First-principles data

We ran GGA-PBE on B4Nb3Ni (space group Pmmm, orthorhombic) and found that its net spin moment is 0.0 μB per atom.
When B6Ba2CaO12 (space group R-3, rhombohedral) is calculated with r²SCAN, the formation energy per atom is -2.9 eV per atom.